[rev-vdW-DF2//r²SCAN+rVV10] hydrogen-passivated (2×1) reconstruction of the silicon (001) surface, outside the reaction site, reaction SiH2Cl* + H* → SiH2* + HCl(g) (elimination from an adsorbed fragment; the group's Cl leaves with the other site's H, and its Si atom bonds to that site) at neighbouring atoms of two dimers in one row (Ge-SiH2Cl and Ge-H), surface cell area 2.36 nm² (remark: not checked against measurements): E_act, measured from the start of the reaction coordinate = 2.43 eV, ΔE‡_rev (adsorbed products) = 0.91 eV
[r²SCAN+rVV10] polar orthorhombic (Pca21) Hf0.5Zr0.5O2 with Mg on 3.12% of the cation sites and compensating vacancies on 1.56% of the O sites, clamped to the polar phase's (111) plane at 0% biaxial strain, in its own lowest orientation, one quasi-random Zr16Hf15MgO63 cell: effective coordination of Mg atoms = 5.5, average length of bonds to Mg = 2.105 Å, effective coordination of Hf atoms = 6.7, average length of bonds to Hf = 2.129 Å, effective coordination of Zr atoms = 6.7, average length of bonds to Zr = 2.143 Å
[harmonic transition-state theory on r²SCAN+rVV10//rev-vdW-DF2] elementary step AlF2* + * → AlF* + F* on Mo(110) (remark: the same calculation in rev-vdW-DF2 missed its lab check on barriers): log10 k_fwd (s⁻¹) at 200 °C = 7.3, log10 k_fwd (s⁻¹) at 300 °C = 8.2, log10 k_fwd (s⁻¹) at 400 °C = 8.9, log10 of the reverse rate constant in s⁻¹ at 300 °C, per site at unit coverages = 9.2
[r²SCAN+rVV10] Si_W point defect in suspended monolayer 2H-WSe2 (remark: such values missed their lab check): (+/0) charge transition level above the VBM = -0.05 eV, donor ionization energy (+/0) = 1.75 eV, charge-state transition energy E(+1/0) on the absolute vacuum scale = -5.39 eV, acceptor ionization energy (0/−) = 0.97 eV, (0/−) charge transition level below the CBM = 0.73 eV, charge-state transition energy E(0/-1) on the absolute vacuum scale = -4.37 eV
[r²SCAN] monoclinic InGaZnO4 (IGZO) (P2/m), Li–vacancy defect pair (Li_Zn–Va_In), ordered-cation cell, In site, coordination number 6 (O), d_avg = 2.19 Å, M = 1 μB (q = -1), M = 2 μB (q = -2), metastable at q = -1 (remark: may be a broken-symmetry spin state; one charge is never the lowest (negative U); from an extrapolated curve; such barriers missed their lab check, and real ones can be far lower): classical barrier for electron capture at charge state -1 (configuration-coordinate diagram) = 0.96 eV, nonradiative electron capture barrier in the Marcus approximation, charge state -1 before capture = 1.07 eV, classical barrier to hole trapping by the defect in charge state -2, from configuration-coordinate curves = 0.00 eV, Marcus barrier for hole capture in charge state -2 = 0.00 eV
[PBEsol] monoclinic Al8Mo3 (C2/m), carbon displaced off-center from the molybdenum lattice site, Mo 2a site, β = 101° (remark: not checked against measurements): formation energy relative to the most stable C site in the extreme Al-rich limit, where a native defect has zero formation energy = 0.92 eV, formation energy relative to the most stable C site in the extreme Mo-rich limit, where a native defect has zero formation energy = 3.35 eV, defect formation energy relative to the lowest-energy C site, with chemical potentials halfway between their extremes = 2.14 eV
[r²SCAN+rVV10] m-ZrO2(-111), initially bare, θ(HF) = 10.5 nm⁻², surface unit cell of 1.33 nm² (remark: a rebuilt layer, which a real surface needn't reach; from a provisional projection): avg. ICOHP(O–Zr) before modification (intact back bonds, lifted surface O bound to 2 added H) = -4.32 eV, mean ICOHP of unbroken O–Zr backbonds after surface modification (lifted surface O bound to 2 added H) = -2.99 eV
[ωB97X-D3(BJ)] the reactant complex of the gas-phase reaction Al(CH3CH(CH3)O)(CH3)2 + Si(O)(OSiH3)3 → Al(CH3CH(CH3)O)(CH2)(CH3) + Si(OH)(OSiH3)3, doublet; second reactant: a molecular model of a non-bridging oxygen, which is an Si-O radical; surface modeled: silica: molar entropy at 298 K and 1 bar referenced to the isolated reactants = -245.0 J/(mol K), aluminum–oxygen interatomic distance for the additional bond joining the reactants = 1.72 Å, Mayer bond order of the additional Al–O bond between the two reactants = 1.05, Hirshfeld charge of the first reactant fragment = 0.37 e, excess of spin-up over spin-down electrons on the first reactant's atoms = 0.98
[r²SCAN] tetragonal Al3Ru2 (I4/mmm), Al interstitial (remark: this method missed its lab check on diffusion in compounds; uses lower magnetic states in which it wasn't relaxed): migration barrier in the basal plane = 0.01 eV, activation energy for diffusion in the basal plane (formation + migration), stoichiometric crystal at 300 °C = 5.30 eV
[a collision-limit estimate on PBE0-D3(BJ)] gas-phase reaction Zr(OMe)3(OtBu) → Zr(OMe)3 + OtBu (remark: not checked against measurements): upper limit of log10 k∞ (k∞ in s⁻¹) at 200 °C = -30.9, upper limit of log10 k∞ (k∞ in s⁻¹) at 300 °C = -21.9, upper limit of log10 k∞ (k∞ in s⁻¹) at 400 °C = -15.6
[transition-state theory on HSE06-D3(BJ)//r²SCAN+rVV10] amorphous Al2O3 film surface with an areal OH density of 7.2/nm², reaction O-[C5H15N2Si]* + MoO2Cl2 → O-MoOCl2(O[C5H15N2Si])* at a full inhibitor layer of tris(dimethylamino)(methyl)silane (bound by SiMe(NMe2)3 + H* → SiC5H15N2* + C2H7N; 1.8 per nm²), 10 Pa gas pressure, 1.11 nm² cell (remark: not checked against measurements; one patch of a glass that a learned potential made; other bonds change too; the slab has a lower form; with estimated vibrations): log k (base 10, k in s⁻¹) for the surface reaction from the adsorbed state at 400 °C = 2.1
[LAK on r²SCAN geometries] amorphous Ga-Zn mixed oxide with a molar Ga-to-Zn ratio of 1:5, O atom (bonded to 2 Ga and 1 Zn; 3.36 Å from the defect) at an O vacancy (charge 0; the missing O was bonded to 1 Ga and 3 Zn; nearest metals Zn at 1.3 Å, Zn at 1.6 Å, Zn at 1.8 Å, Ga at 2.3 Å and Zn at 3.3 Å) (remark: such values missed their lab check; a learned potential made the glass): electric quadrupole coupling constant C_Q of the O-17 nucleus = 3.84 MHz
[LDA] polar orthorhombic (Pca21) ZrO2 with Si on 6.25% of the cation sites, (001) film at -1% biaxial strain, one quasi-random Zr30Si2O64 cell, uniform polarization reversal with the polar and spacer layers swapping roles (remark: the same calculation in r2SCAN+rVV10 missed its lab check; real films switch at far lower fields): intrinsic coercive field from the maximum slope of the switching path, forward = 7.6 MV/cm, intrinsic Ec from the steepest slope of the path (backward) = 8.0 MV/cm
[r²SCAN] amorphous HfO2 between TaN(001) electrodes with 4.8 more O per nm², Hf atom (bonded to 6 O at 2.06 to 2.33 Å and 1 N at 2.23 Å; 2.4 Å into the amorphous HfO2 from the electrode's outer plane) in a stack (remark: one small model of the interface; the stack has a lower, rebuilt form): ground-state Bader charge of Hf = 2.67 e, on-site electron population difference, core-hole state minus ground state, in bands within ~1 eV of EF = 0.29
[scalar-relativistic PBE0] an isolated pair of neutral Br and W atoms, lowest electronic state found, spin-unrestricted (remark: unlike r2SCAN's): net unpaired electron count at an internuclear distance of 1.5 Å = 3, net unpaired electron count at an internuclear distance of 1.8 Å = 3
[ωB97X-D3(BJ)] the gas-phase reaction MoO2Br2 + Si(NH2)(OSiH3)3 → MoO(NHSi(OSiH3)3)(OH)Br2, second reactant: a molecular model of an amino group on oxide; surface modeled: silicon oxynitride (remark: the new group bends back onto the metal, which a surface may not allow): Hirshfeld charge of the molybdenum atom in the product = 0.85 e
[ωB97M-V//ωB97X-D3(BJ)] the gas-phase dissociation WO2H2⁻ → W(O)H2 + O⁻ (remark: not checked against measurements): 0 K dissociation energy = 7.93 eV
[r²SCAN+SOC + Boltzmann transport with a constant mean free path] monoclinic Bi5Cu4S10 (C2/m), structure optimized with r2SCAN, axes chosen so that a > c > b (remark: the same calculation in r2SCAN missed its lab check; a component's sign depends on the scattering that is assumed; so anisotropic that a polycrystal's value can lie far from the mean): orientationally averaged weak-field ordinary Hall coefficient at 295 K = 16.3 ×10⁻¹⁰ m³/C
[r²SCAN+rVV10] β-Si3N4(0001) with 6.0 F and 6.0 NH per nm² and adsorbed SF6, molecular adsorption, coverage 0.67 nm⁻² (remark: not checked against measurements): ΔE_ads (negative means binding) = -0.31 eV
[LDA] monoclinic HfO2 (P21/c) alloyed with Si and Ce at 6.25% and 6.25% of the metal sites, respectively, unstressed, disorder represented by a single Hf28Si2Ce2O64 quasirandom cell: direction-averaged clamped-strain static permittivity = 18.5, ε_min^S (static, smallest principal value) = 16.2, middle principal static relative permittivity at fixed strain = 18.5, ε_max^S (static, largest principal value) = 20.7
[r²SCAN ΔSCF on HSE06 geometries] SiO2 on Si0.75Ge0.25(001) strained to Si, O atom (bonded to 2 Si at 1.62 Å with an angle of 148°; 2.4 Å from the defect's centre; 5.5 Å into the amorphous SiO2 from the interface) at an O vacancy (charge 0; 4.5 Å into the amorphous SiO2 from the interface) in a stack (remark: atoms' shifts narrowly missed their lab check; one small model of the interface; the alloy is an ordered stand-in): O 1s CLS vs. mean BE inside defect-free a-SiO2 = -0.21 eV
[scalar-relativistic r²SCAN] two-atom system of uncharged Y and Ru in free space, state: lowest found, ratio: interaction energy / unscreened nuclear repulsion energy (remark: not checked against measurements): screening function Φ(R = 0.7 Å) = 0.0238, screening function Φ(R = 0.8 Å) = 0.0165, screening function Φ(R = 0.9 Å) = 0.0111, screening function Φ(R = 1 Å) = 0.00735, screening function Φ(R = 1.1 Å) = 0.00482, screening function Φ(R = 1.2 Å) = 0.00311
[DD-RSH-CAM] monoclinic ordered Sc0.125Al0.875N (Cm), substitutional Fe impurity at the Al site, chemically ordered alloy, 2a site, 4 N neighbors, mean bond length 1.91 Å (remark: this method missed its lab check on levels): zero-phonon energy for hole capture at a centre of charge -1 = 3.97 eV, lattice reorganization energy λ (h⁺ capture, initial q = -1) = 0.82 eV, mean phonon energy Eph for capture of a hole by the -1 charge state = 78 meV, lower bound to the Huang-Rhys S factor for hole capture at a centre in charge state -1 = 10.6, classical NMP hole-capture barrier (initial charge state -1) = 3.01 eV, emission maximum assuming radiative hole capture by a center of charge -1 = 3.14 eV
[HSE06 on r²SCAN geometries] amorphous In-Zn mixed oxide with a molar In-to-Zn ratio of 2:1, O atom (bonded to 1 In and 2 Zn; 2.63 Å from the defect) at an O vacancy holding two H (charge 0; as two H on metals; the missing O was bonded to 2 In and 2 Zn; nearest metals In at 2.1 Å, Zn at 2.2 Å, Zn at 2.3 Å, In at 2.3 Å and Zn at 3.3 Å) (remark: such values missed their lab check; a learned potential made the glass): electric quadrupole coupling constant C_Q of the O-17 nucleus = 4.15 MHz
[r²SCAN] excess Rh atom in non-crystalline HfSiO4, q = +1, average of the lowest-energy sites of the cells (remark: this method missed its lab check; a learned potential made the glass): shortest interatomic distance from Rh = 2.26 Å
[HSE06 ΔSCF on r²SCAN geometries] monoclinic hafnium oxide (P21/c), F–Si defect pair (F_O–Si_Hf), charge +1, on the O site with 3 Hf at 2.04 to 2.14 Å, atom: Si with 5 O at 1.71 to 1.84 Å, part of the defect (remark: such values missed their lab check; the frozen core may make Si's shifts 10 to 20% too large): Si 2p binding energy minus that of silicon substituting for hafnium in charge state 0 = 0.45 eV
[ωB97M-V/SMD//B3LYP-D4] aqueous cleavage of the Si-F bond of Si(OSiH3)(OH)2-F (a cluster model of fluorinated SiO2) by water, neat H₂O, associative path, 3 added explicit H₂O (remark: this method missed its lab check): maximum Gibbs energy rise from the reactants or any minimum to a later transition state at 25 °C = 73.0 kJ mol⁻¹, log10 of the Eyring rate constant per bond (s⁻¹) in pure water at 25 °C = 0.0
[r²SCAN] C16 copper dialuminide, substitutional Mg impurity at the Cu site (remark: not checked against measurements): trace of the relaxation volume tensor = 12.3 Å3, strain derivative of the formation energy under tensile biaxial strain in the (001) plane = -101 meV/%, strain derivative of the defect formation energy under uniaxial tension along [100] = -32 meV/%
[harmonic transition-state theory on r²SCAN+rVV10//rev-vdW-DF2] surface reaction CH2OH_ads → CH2_ads + OH_ads over Rh(111) (remark: the same calculation in rev-vdW-DF2 missed its lab check on barriers; the slab's lower magnetic state isn't used): log10 k_fwd (s⁻¹) at 200 °C = 4.0, log10 k_fwd (s⁻¹) at 300 °C = 5.6, log10 k_fwd (s⁻¹) at 400 °C = 6.8, log10 of the reverse rate constant in s⁻¹ at 300 °C, per site at unit coverages = 0.4
[r²SCAN-D4/SMD//B3LYP-D4] cleavage of the Y–O bond by HCl in water for the YF2(H2O)-OY(OH)2(H2O) cluster model of Y2O3, 3 additional explicit water molecules, 1 M preassociated etchant, incoming ligand binds to the metal first (remark: this method missed its lab check; in ωB97M-V/SMD it lies below a neighboring minimum, so is no barrier from that side; includes the metal's uptake of water; the metal may hold too few waters; forms with a further bridge, which can be much lower, were left out): Gibbs free energy of TS2 (Y–O bond cleavage) relative to the separated reactants at 25 °C = -104.0 kJ mol⁻¹
[r²SCAN-D4//ωB97X-D3(BJ)] gas-phase dissociation AlBr3(py) → AlBr2(py) + Br, py: pyridine (remark: not checked against measurements): bond dissociation energy D_0 = 4.46 eV
[PBEsol on rescaled r²SCAN geometries] one chlorine atom introduced into the amorphous Ta36Si14N50 structure, avg. over cells, w/o ZPE (remark: not checked against measurements; leaves out a cell with no converged saddle; for H in metallic glasses such barriers are mostly above the measured ones; a learned potential made the glass): Ea,perm (per atom, vs. Cl2 gas) = 3.57 eV